Calculated properties

TaB2 (P6/mmm), Cl trapped at a vacancy of Ta by r²SCAN (remark: not checked against measurements; the real crystal is probably full of vacancies, unlike this ideal one; the small cell strains the interstitial, raising its energy) -> log10 of the vacancy concentration per host atom required to trap 50% of the Cl at 100 °C -60.2, log10 of the vacancy concentration per host atom required to trap 50% of the Cl at 400 °C -33.9, log10 of the vacancy concentration per host atom required to trap 50% of the Cl at 800 °C -21.8